DFT results

| formula | system | functional | remark | ⁷¹Ga C_Q [MHz] | quadrupolar asymmetry |
|---|---|---|---|---|---|
| amorphous InGaZnO₄ generated with a cooling rate of 3 K/ps | Ga atom (bonded to 4 O; to 5 O without the defect; 2.05 Å from the defect) at an O vacancy holding one H (charge -1; as H on metal; the missing O was bonded to 2 Ga and 1 Zn; nearest metals Zn at 1.4 Å, Ga at 1.4 Å, Ga at 2.0 Å, Zn at 3.4 Å and Zn at 3.7 Å) | r2SCAN | such values missed their lab check; a learned potential made the glass; it may ionize in a larger cell; metals trap two of the electrons, and in HSE06 such forms are almost never as stable as charge +1 | -26.3 | 0.48 |